{"formula": "elementary step CH₃N* + * → CH₂N* + H* on C54-TiSi₂(111) with Si termination", "xc": "harmonic transition-state theory on RPBE//rev-vdW-DF2", "log10 of the forward rate constant in s⁻¹ (200 °C)": 0.5, "log10 of the forward rate constant in s⁻¹ (300 °C)": 2.6, "log10 of the forward rate constant in s⁻¹ (400 °C)": 4.1, "log10 of the backward rate constant in s⁻¹ (300 °C, per site at unit coverages)": 8.7}
{"formula": "tin–osmium neutral-atom pair in isolation", "case": "μ < 0 if Os is δ−, lowest-energy electronic solution found", "xc": "scalar-relativistic r2SCAN", "dipole moment (1.5 Å apart) [D]": -0.76, "dipole moment (1.6 Å apart) [D]": -0.87, "dipole moment (1.8 Å apart) [D]": 0.61, "dipole moment (2 Å apart) [D]": 0.54, "dipole moment (2.2 Å apart) [D]": 0.34}